formula & space group & method & remark & ΔE$_f$ [eV per atom] \\
\hline
tetragonal BiYSb$_4$O$_8$BrCl & I4mm & TPSS & - & -1.70 \\
tetragonal Ba$_8$Sb$_3$AsH$_4$ & I4mm & mBEEF & doubtful: it includes the strain energy of another functional's geometry & -1.01 \\
tetragonal Rh$_2$KAs$_2$ & I4/mmm & MS0 & doubtful: it includes the strain energy of another functional's geometry & -0.68 \\
Y2AlIr3 & R-3m & MACE-MPA-0 (machine-learned potential) & - & -0.89 \\